DFT results

## Fe7Ir (Im-3m), (321) surface
DFT-r2SCAN results
surface formation energy: 2.7 J/m²

## (112) AlSi₂P surface (I4̄2d)
DFT-r2SCAN results
surface formation energy: 0.8 J/m²

## (0001) Sc₃Ni₈Ag surface (R3m)
DFT-r2SCAN results
surface formation energy: 1.8 J/m²

## (131) CaTi₂O₄ surface (Cmcm)
DFT-PBEsol results
surface formation energy: 1.2 J/m²

## Ti2GeC MAX phase (P63/mmc), (10-10) surface
DFT-r2SCAN results
surface formation energy: 1.8 J/m²

## (201) As₄S₃ surface (Pnma)
r²SCAN+rVV10 results
surface formation energy: 0.2 J/m²

## (001) AgIn₂SbTe₂ surface (I4̄m2)
r²SCAN+rVV10 results
surface formation energy: 0.3 J/m²

## (101̄0) Sn₃Te₂S surface (P3̄m1)
r²SCAN+rVV10 results
surface formation energy: 0.3 J/m²

## (001) Sr₂OTe surface (P4/nmm)
DFT-r2SCAN results
surface formation energy: 0.1 J/m²

## (111) Ti₂CrRh surface (P4/mmm)
DFT-r2SCAN results
surface formation energy: 2.5 J/m²

## (121) BaAg₂In₅ surface (Immm)
DFT-r2SCAN results
surface formation energy: 0.6 J/m²

## (011̄2) Ca₂MnF₆ surface (P3̄m1)
r²SCAN+U results
surface formation energy: 0.6 J/m²

## (131) ZnRuO₄ surface (Cmmm)
DFT-r2SCAN results
surface formation energy: 0.7 J/m²

## (010) FeSb₂ surface (Pnnm)
DFT-r2SCAN results
surface formation energy: 0.8 J/m²

## (001) HoTiO₃Cl surface (C2/m)
r²SCAN+rVV10 results
surface formation energy: 0.5 J/m²

## (001) Ba₂CrO₅ surface (C2/m), NSP calculation
DFT-r2SCAN results
surface formation energy: 0.3 J/m²